Compound, System, Method, Remark, Quadrupolar coupling C_Q(²H) [MHz], Electric field gradient asymmetry parameter
low-density non-crystalline InGaZnO4 (mass density 5.24 g/cm³), "H atom (of a hydroxyl; nearest O at 0.997 and 1.76 Å; its O has Ga at 1.86 Å (which has 4 O), Ga at 1.93 Å (4 O)) at interstitial H (charge +1; as a hydroxyl; nearest metals Ga at 2.4 Å, Ga at 2.5 Å, Zn at 2.9 Å, Zn at 3.1 Å and Ga at 3.2 Å)", HSE06 on r2SCAN geometries, "such values missed their lab check, which had only other elements; a learned potential made the glass", 0.202, 0.14